With MACE-MPA-0 (machine-learned potential), we obtain for CsRbTl2Bi4O8 (space group C2) a volume of 25.9 Å³ per atom.

With GGA-PBEsol, we obtain for a (10-10) slab of WTeO6 (space group R-3) (4.4 Å thick film) an electron affinity χ of 7.58 eV.

With DFT-LDA, we obtain for a neutral Li-on-P antisite in Li2Fe2PAs (space group P4mm) (24-atom cell) a density of states within about 0.4 eV of the Fermi energy of 0.574 states/eV per atom, an electron spin polarization in an energy window around EF of -32.97 %, a net spin magnetisation per cell of 5.904 μB and a largest local spin magnetic moment μ_spin of 1.588 μB.

Calculations on substitutional niobium on the tungsten site (NbW) (site 2 of 3) in W3MoO12 (tungsten molybdenum oxide) (space group P4) (1 out of 6) with GGA-PBEsol (remark: doubtful) yield an atomic volume change ΔΩ/Ω0 of 3.978 %.

Calculations on a sheet of AgP2SbSe6 (space group C2) (1 layer) with r2SCAN+D3(BJ) yield an orientationally averaged effective hole mass (harmonic average) of 0.998 m_0.

Calculations on Si4Ge3Sn (space group R3m) with HSE06@PBE yield a computed max. energy gap near EF of 0.705 eV and a computed electronic gap between occupied and empty levels of 0.705 eV.

With GGA-PBE, we obtain for substitutional oxygen on the nitrogen site (ON) (next to 6 Nb) in Nb2WCN2 (space group P3m1) (1 out of 8) (remark: doubtful: it includes the strain energy of another functional's geometry) an energy of substitution of -1.32 eV.

With GGA-PBEsol, we obtain for the (010) surface of Pt2GeSi (space group P21/m) (7.3 Å film) a work function φ of 4.81 eV.

Calculations on a (11-20) slab of beta-MoSi2 (space group P6222) (6.1 Å thick film) with PET-OMAD-S (machine-learned potential) yield a surface energy of 2.36 J m⁻².

With GGA-PBE, we obtain for a (001) slab of rutile (TiO2) (4.4 Å thick film) (remark: doubtful: it includes the strain energy of another functional's geometry) a surface energy of 1.91 J m⁻². Measurements on TiO2 (rutile, P42/mnm) find a mean surface energy of 2.2 J/m² (anhydrous surface).

With GGA-PBEsol, we obtain for a neutral sulfur antisite on the selenium site (SSe) in a sheet of Ge2SSe (supercell of 36 atoms) an electron affinity χ of 3.38 eV.

With r2SCAN meta-GGA, we obtain for the neutral zirconium vacancy (VZr) (site 1 of 4) in HfZr4C2N3 (space group Cm) (supercell of 30 atoms) a density of states within about 0.4 eV of the Fermi energy of 0.206 states/eV per atom.

Calculations on a neutral selenium antisite on the mercury site (SeHg) (next to 3 S and 1 Se) in Hg2Zn2S3Se (space group P3m1) (32-atom cell, chemical potentials of the pure elements) with SevenNet-0 (machine-learned potential) yield a formation energy of 1.28 eV.

With HSE06 hybrid DFT, we obtain for a (110) slab of c-BP (6.4 Å thick film) an E_vac − E_VBM of 6.25 eV.

Calculations on a (110) slab of Cu4OSe (space group P-43m) (6.6 Å thick film) with PBEsol+D3 yield a computed Eg of 0.55 eV.

With HSE06@PBE, we obtain for a 2D sheet of MoSSe (space group P63mc) (thickness of 3 layers) (remark: doubtful) an E_vac − E_VBM of 3.99 eV.

Calculations on In2Te3 (indium telluride) (space group Imm2) with GGA-PBE yield a lattice constant a of 4.459 Å, a lattice constant b of 13.39 Å, a c lattice constant of 6.382 Å, a mass density of 5.337 g/cm3, a ⟨dNN⟩ of 2.810 Å and an average distance from Te to its 2 nearest neighbors of 2.845 Å. In experiments on In2Te3 (β, sphalerite, F-43m), the density is 5.73 g/cm³.

Calculations on a (11-20) slab of MgSnN2 (magnesium tin nitride) (space group R3m) (5.1 Å thick film) with GGA-PBE yield an E_vac − E_VBM of 4.60 eV.

Calculations on a (010) slab of ScInN2 (scandium indium nitride) (space group Pmmn) (6.9 Å thick film) with GGA-PBE yield a surface energy of 0.96 J m⁻².

Calculations on a (100) slab of Nb2Mo3 intermetallic (space group C2/m) (19.6 Å thick film) with GGA-PBEsol (remark: doubtful: it includes the strain energy of another functional's geometry) yield a surface energy of 3.30 J m⁻².

Calculations on a 2D sheet of As4P3I3 (space group Cm) (thickness of 2 layers) with PBE+D3(BJ) yield a ⟨dNN⟩ of 2.557 Å, a thickness t measured between outermost atomic centres of 13.76 Å and an average layer-to-layer distance of 7.723 Å.

With RPBE+D3, we obtain for a 2D sheet of Bi2SSeTe (space group R3m) (layer number N = 1) a cleaving energy of 0.30 J m⁻².

With r2SCAN meta-GGA, we obtain for substitutional indium on the tin site (InSn) in SnGeTe2 (space group Cm) (1 out of 9) (remark: doubtful: the cells may differ in a second way, such as a distortion that only some of them made, so their differences needn't come from the stated change) a lattice constant a of 7.913 Å, a lattice constant b of 4.305 Å, a c lattice constant of 7.573 Å, an average distance from the dopant site to its 6 nearest neighbors of 3.184 Å and an atomic volume change ΔΩ/Ω0 of -0.841 %.

With DFT-LDA, we obtain for MgZnSe2 (space group R3m) an electron effective mass m* of 0.11 m_0.